First-principles data

Formula  Space group  Method  Result
Ti₂N₂O  Cmc2₁, #36  DFT (PBEsol)  unit-cell parameter a 10.02 Å; lattice parameter b 5.981 Å; cell length c 5.427 Å; density ρ 2.853 g cm⁻³; average nearest-neighbor distance ⟨dNN⟩ 1.843 Å; mean separation ⟨d⟩ between oxygen and its 2 closest neighbors 1.811 Å
Pb₂Sn₄Se₃Te₃  P2/m, #10  DFT (PBEsol)  volume per atom 29.4 A^3/atom